Simulation summary

harmonic transition-state theory on RPBE//rev-vdW-DF2 predicts that the dissociation of adsorbed CH₂NH into adsorbed CHNH and H on Ru(0001) has a log10(k_1/s⁻¹), forward step, T = 200 °C of 12.2, a log10(k_1/s⁻¹), forward step, T = 300 °C of 12.4, a log10(k_1/s⁻¹), forward step, T = 400 °C of 12.5, a log₁₀(k_−1/s⁻¹), reverse step, per site with θ = 1 for each reacting adsorbate, T = 300 °C of 7.8 and a log10 of the reaction probability per gas-surface collision at 300 °C of 0.0.

harmonic transition-state theory on r2SCAN+rVV10//rev-vdW-DF2 predicts that AlI* → Al* + I* on Mo(321) (remark: the same calculation in rev-vdW-DF2 missed its lab check on barriers) has a log10(k_1/s⁻¹), forward step, T = 200 °C of 11.2, a log10(k_1/s⁻¹), forward step, T = 300 °C of 11.3, a log10(k_1/s⁻¹), forward step, T = 400 °C of 11.5, a log₁₀(k_−1/s⁻¹), reverse step, per site with θ = 1 for each reacting adsorbate, T = 300 °C of 8.0 and a log10 of the reaction probability per gas-surface collision at 300 °C of 0.0.

harmonic transition-state theory on r2SCAN+rVV10//rev-vdW-DF2 predicts that decomposition of adsorbed CCHCHCCO to adsorbed CCHCHC and adsorbed CO on the Rh(211) surface (remark: the same calculation in rev-vdW-DF2 missed its lab check on barriers; the slab's lower magnetic state isn't used) has a log10(k_1/s⁻¹), forward step, T = 200 °C of 8.6, a log10(k_1/s⁻¹), forward step, T = 300 °C of 9.4, a log10(k_1/s⁻¹), forward step, T = 400 °C of 10.0 and a log₁₀(k_−1/s⁻¹), reverse step, per site with θ = 1 for each reacting adsorbate, T = 300 °C of -1.2.

harmonic transition-state theory on optB88-vdW//rev-vdW-DF2 predicts that the elementary step cyclo-C5* → CCCCC* on the Ir(211) surface (ring-C5: a ring of bare carbon atoms) (remark: the same calculation in rev-vdW-DF2 missed its lab check on barriers) has a log10(k_1/s⁻¹), forward step, T = 200 °C of 6.6, a log10(k_1/s⁻¹), forward step, T = 300 °C of 7.8, a log10(k_1/s⁻¹), forward step, T = 400 °C of 8.7 and a common logarithm of the rate constant of the back reaction in s⁻¹ at 300 °C of -7.9.